Computed values

DFT-LDA run on GeSi7 in No. 1, neutral Ge self-interstitial, 32-atom cell, Si-rich growth conditions (remark: doubtful: it includes the strain energy of another functional's geometry) finished: formation energy = 3.23 eV
DFT (r2SCAN) run on tungsten diselenide (WSe2), In dopant on a W site in a sheet, 1-in-12 replacement finished: ionisation energy = 5.14 eV
DFT-LDA run on CaIrB in No. 12, (1 1 0) facet, film thickness 10.9 Å finished: work function φ = 3.33 eV
HSE06@PBE run on SiGeO4 in No. 65 finished: calculated bandgap energy = 5.05 eV
DFT (r2SCAN) run on Zn3SbI3 in Pm, neutral Zn interstitial, 28-atom cell, from the pure elements finished: formation energy = 1.67 eV
hybrid DFT (HSE06) run on Nb2MnPd in No. 123, (1 1 0) facet, film thickness 6.1 Å finished: calculated bandgap energy = 0.00 eV
DFT (PBEsol) run on In2GaP2As in No. 119, (1 0 0) facet, film thickness 6.1 Å finished: ionisation energy = 5.00 eV
HSE12s run on Gd2CoAl4Ge2 in No. 139, (1 0 0) facet, film thickness 4.1 Å (remark: doubtful: it includes the strain energy of another functional's geometry) finished: E_surf = 1.18 J m⁻²
PBEsol+D3 run on Sn2Si2CGe3 in No. 35 finished: density of states within about 0.4 eV of the Fermi energy = 0.056 states/eV per atom
DFT (PBEsol) run on Ga6N3P2As in No. 6, neutral vacancy on the N sublattice (site 1 of 3), calculated in a cell of 24 atoms finished: density of states within about 0.4 eV of the Fermi energy = 0.136 states/eV per atom
SevenNet-0 (machine-learned potential) run on Mg2CoSn in No. 194 finished: Hill shear modulus = 31.68 GPa, Young's modulus E in the Hill approximation = 85.03 GPa, C11 = 128.0 GPa, C12 = 89.62 GPa, C13 = 52.00 GPa, C33 = 164.1 GPa
DFT (PBEsol) run on Au8Al in No. 12, (1 0 0) facet, film thickness 8.8 Å finished: work function φ = 5.09 eV
DFT (PBEsol) run on SrZn2Al2 in I4/mmm, (100) surface, 4.2 Å film finished: work function φ = 3.49 eV
HISS run on FeNi2 in No. 63, (0 0 1) facet, film thickness 7.0 Å (remark: doubtful: the cells may be in different spin or electronic states, so their differences needn't come from the stated change) finished: work function φ = 4.02 eV
DFT (PBEsol) run on AgGa6 in P4/mmm, neutral Ga vacancy (8-fold site), 28-atom cell finished: density of states within about 0.4 eV of the Fermi energy = 0.385 states/eV per atom
hybrid DFT (HSE06) run on monoclinic magnesium tungsten oxide, In dopant on a Mg site, 1-in-4 replacement finished: calculated largest eigenvalue gap in the neighborhood of the Fermi level = 4.399 eV, calculated occupied-unoccupied gap = 0.000 eV; vs expt.: undoped MgWO4 (wolframite, P2/c): band gap 4.06 eV (direct, optical absorption)